Al₂PBi in R-3m, under biaxial strain of +2.4% in the (0001) plane by optB88-vdW → total density of states (TDOS) at EF 0.417 states/eV per atom, Fermi-surface average of vF 9.133 10⁵ m/s
TaZrC₂ in P4/mmm by LDA → total density of states (TDOS) at EF 0.280 states/eV per atom, Fermi-surface average of vF 7.566 10⁵ m/s, VRH shear modulus G 217.5 GPa, VRH Young's modulus 526.8 GPa, stiffness matrix element C11 574.8 GPa, stiffness matrix element C12 213.1 GPa
CSi₃ in P-4m2, pressure: 6 GPa by GFN1-xTB (tight binding) → total density of states (TDOS) at EF 0.109 states/eV per atom
Bi₂HfSrSb₄ in P4/mmm, pressure: 4 GPa by revPBE (remark: doubtful: the k-mesh, or the interpolation on it, may be too coarse) → total density of states (TDOS) at EF 0.735 states/eV per atom
PtSTe in P-6m2 by PBE+D3(BJ) → total density of states (TDOS) at EF 0.587 states/eV per atom
Ba2TiNbTe6 in P-3m1 by GGA-PBEsol (remark: doubtful) → total density of states (TDOS) at EF 0.461 states/eV per atom
WSiC2 in P-4m2 by WC → total density of states (TDOS) at EF 0.703 states/eV per atom, Fermi-surface average of vF 4.009 10⁵ m/s
Zn in Fm-3m by GGA-PBE (remark: doubtful) → total density of states (TDOS) at EF 0.337 states/eV per atom, Fermi-surface average of vF 13.54 10⁵ m/s
L12 Ni₃Fe, +1.5% uniaxial deformation along [001], cell otherwise fixed by r²SCAN → total density of states (TDOS) at EF 0.623 states/eV per atom, spin polarisation in the vicinity of the Fermi level -58.17 %, highest spin magnetic moment among all atomic sites 3.203 Bohr magnetons, E_strain 2.142 meV atom⁻¹, uniaxial stress σ (positive in tension) 4.293 GPa [measured: unstrained Ni3Fe (Cu3Au type (L1_2), Pm-3m): ordered moment = 2.97 μB (for Fe, 298 K, neutron diffraction and magnetization)]
ordered Pb₃P₀.₅As₁.₅ in R-3m by LAK (remark: doubtful) → total density of states (TDOS) at EF 0.089 states/eV per atom
iridium diselenide in P-3m1 by rev-vdW-DF2 → total density of states (TDOS) at EF 0.659 states/eV per atom, Fermi-surface average of vF 4.094 10⁵ m/s
Ni₆PSn₂ in P-62m by GGA-PBE → total density of states (TDOS) at EF 0.265 states/eV per atom, VRH shear modulus G 43.49 GPa, VRH Young's modulus 118.5 GPa, stiffness matrix element C11 213.7 GPa, stiffness matrix element C12 121.4 GPa, stiffness matrix element C13 117.2 GPa